Computed values

amorphous SiO2 with 4.1 OH/nm², reaction O-H* + RuCp2 → O-Ru(C5H5)* + CpH (RuCp2 = bis(cyclopentadienyl)ruthenium) at a full inhibitor layer of bis(dimethylamino)dimethylsilane (bound by SiMe2(NMe2)2 + H* → SiC4H12N* + C2H7N; 2.1 per nm²), 10 Pa gas pressure, 1.45 nm² cell
functional: transition-state theory on rev-vdW-DF2//r²SCAN+rVV10
remark: not checked against measurements; an unconfirmed saddle; one patch of a glass that a learned potential made; the separated products may be too high; the slab has a lower form; with estimated vibrations
log10 of the site-normalized net reaction rate in s⁻¹ at 150 °C, with competing channels neglected: -22.5
log10 of the site-normalized net reaction rate in s⁻¹ at 250 °C, with competing channels neglected: -18.1
log10 of the site-normalized net reaction rate in s⁻¹ at 350 °C, with competing channels neglected: -15.3